Fe$_{2}$Te$_{3}$ (iron(III) telluride) [#148]
functional: LDA
average DOS within approximately ±0.2 eV of the Fermi level: 0.967 states/eV per atom
spin polarization near E$_{F}$: -9.72 %
maximum site-projected spin moment: 1.963 Bohr magnetons

CaRuCuSi2 [I-4m2], -1.5% biaxial strain in the (001) plane
functional: WC+SOC
average DOS within approximately ±0.2 eV of the Fermi level: 0.545 states/eV per atom